First-principles data

formula  symmetry  case  theory  formation energy [eV/atom]
Zn2Ta2O7  C2/m  -  r2SCAN  -2.5
BaZn2O3  Cmc21  -  HSE06  -1.9
Dy2InTe  P4/mmm  no spin  r2SCAN  -1.0
Sr17MgCu18P18  P-3m1  -  HSE06  -0.9
Cs2S2O6  P63mc  -  r2SCAN+rVV10  -1.8
Sr2CuO4  I4/mmm  -  r2SCAN  -2.0
Mn24Co8Si32C  R3  no spin  r2SCAN  -0.2
Fe8Co  R-3  -  r2SCAN  -0.1